First-principles data

| crystal | symmetry | method | remark | E − E(Amm2) [meV atom⁻¹] |
|---|---|---|---|---|
| tetragonal BaTiO3 | P4mm | DFT-r2SCAN | doubtful: it includes the strain energy of another functional's geometry | 0.36 |
| Sr<sub>2</sub>ZrHfO<sub>6</sub> | P4mm | DFT-r2SCAN | doubtful: it includes the strain energy of another functional's geometry | 0.33 |